Calculated properties

## VTaC2 in R-3m, neutral missing vanadium atom (Va_V), 28 atoms per supercell
DFT (r2SCAN) results
mean outward shift of the defect site's first shell of neighbours: 0.056 Å
largest shift of a host atom: 0.103 Å

## CuAu-ordered Ga2PAs, neutral missing phosphorus atom (V_P), 32-atom supercell, elemental reference states
DFT (LDA) results
formation energy: 3.52 eV

## LaAlO3 in Cmcm
DFT (r2SCAN) results
lattice constant a: 12.29 Å
lattice constant b: 7.087 Å
lattice constant c: 10.18 Å

## Ge2BiSbTe5 in Cm, (010) surface, 12.1 Å film
DFT (r2SCAN) results
electron affinity: 3.98 eV

## CrNbC2(11-20) slab in P-6m2, slab thickness = 7.3 Å
DFT (r2SCAN) results
remark: doubtful
density of states within about 0.2 eV of the Fermi level: 0.745 states/eV per atom

## Hf2CrCN2 in I4mm
PET-OMat-S (machine-learned potential) results
volume: 11.3 Å³ per atom

## Co4GeSi3 in Pm
DFT-PBEsol results
volume: 11.6 Å³ per atom

## Mg3ZnO4(010) slab in C2/m, slab thickness = 6.0 Å
DFT-PBEsol results
mean distance to the nearest neighbour: 1.994 Å
distance between the film's outermost nuclei: 4.522 Å
shortest distance between two atoms: 1.978 Å